| formula | theory | result |
|---|---|---|
| gas-phase ligand exchange Pt(MeCp)(CH3)3 + SiH2Cl2 → PtH(MeCp)(CH3)2 + SiHCl2CH3 | ωB97X-D3(BJ) | Pt-H distance (new bond, first product) 1.54 Å; MBO of the newly formed Pt–H bond in product 1 0.87; Hirshfeld charge q(Pt) in the first product 0.41 e; new Si–C bond length in the second product 1.85 Å; second-product Mayer bond order for the newly created Si–C bond 1.15; Hirshfeld charge at the Si center of the second product 0.36 e |
| gas-phase ligand exchange Pt(MeCp)(CH3)3 + BH3 → PtH(MeCp)(CH3)2 + BH2CH3 | ωB97X-D3(BJ) | Pt-H distance (new bond, first product) 1.54 Å; MBO of the newly formed Pt–H bond in product 1 0.87; Hirshfeld charge q(Pt) in the first product 0.41 e; new B–C bond length in the second product 1.56 Å; second-product Mayer bond order for the newly created B–C bond 1.16; Hirshfeld charge at the B center of the second product 0.18 e |